Simulation summary

1. rhombohedral Cr4Se5Te3 (space group #146): r²SCAN density 6.386 g/cm³, mean distance to the nearest neighbour 2.588 Å, lattice constant a 8.857 Å, lattice constant c 11.32 Å, mean distance from Se to its 4 nearest neighbours 2.662 Å, mean distance from Te to its 4 nearest neighbours 2.748 Å
2. monoclinic Cl5FO2W2 (space group #12): r²SCAN+rVV10 density 4.383 g/cm³, mean distance to the nearest neighbour 2.104 Å, lattice constant a 5.831 Å, lattice constant c 5.719 Å, β of the conventional cell 96.33 °, mean distance from F to its nearest neighbour 2.060 Å
3. monoclinic ScVO4 (scandium orthovanadate) (space group #13): HSE06 density 4.327 g/cm³, mean distance to the nearest neighbour 1.813 Å, lattice constant a 4.745 Å, lattice constant b 5.272 Å, lattice constant c 4.942 Å, β of the conventional cell 96.89 °; vs measured: ScVO4 (I41/amd): density 3600 kg/m³
4. tetragonal CoRhScSi2 (space group #119): r²SCAN density 6.042 g/cm³, mean distance to the nearest neighbour 2.433 Å, lattice constant a 3.858 Å, lattice constant c 9.710 Å, mean distance from the Co site to its 4 nearest neighbours 2.299 Å
5. monoclinic Be2PSb3Si2 (space group #5): HSE06 density 4.413 g/cm³, mean distance to the nearest neighbour 2.306 Å, lattice constant a 12.50 Å, lattice constant b 5.629 Å, lattice constant c 5.616 Å, β of the conventional cell 116.4 °
6. orthorhombic As2In6P3Sb (space group #25): r²SCAN density 5.187 g/cm³, mean distance to the nearest neighbour 2.614 Å, lattice constant a 4.303 Å, lattice constant b 4.303 Å, lattice constant c 18.22 Å, mean distance from the In site to its 4 nearest neighbours 2.635 Å
7. PtCu3 (space group Pm-3m), +2% uniaxial strain along [110]: r²SCAN density 12.74 g/cm³, mean distance to the nearest neighbour 2.599 Å, shortest distance from Cu to its first shell of neighbours 2.599 Å, longest distance from Cu to its first shell of neighbours 2.657 Å, mean transverse strain -0.693 %
8. tetragonal Li2MgSe4Sn (space group #82): r²SCAN density 3.799 g/cm³, mean distance to the nearest neighbour 2.550 Å, lattice constant a 5.982 Å, lattice constant c 11.55 Å, mean distance from the Li site to its 4 nearest neighbours 2.566 Å; vs measured: Li2MgSe4Sn (orthorhombic): density 3.867 g/cm³ (calculated from X-ray cell)